Formula  System  Functional  Remark  Surface-normal component of the infrared intensity per cell [km/mol]
(101) surface of α-cristobalite SiO2 with 4.9 Q³ silanols/nm²  band of the antisymmetric Si-O stretch of O bonded to two Si (one mode per cell) at the reacting site before the step O-SiMe3* + SiCl4 → O-SiCl3* + SiMe3Cl (earlier: SiMe3(NMe2) binds at O-H and loses NMe2 as HNMe2), cell area 1.6 nm²  DFT-PBEsol  not checked against measurements  350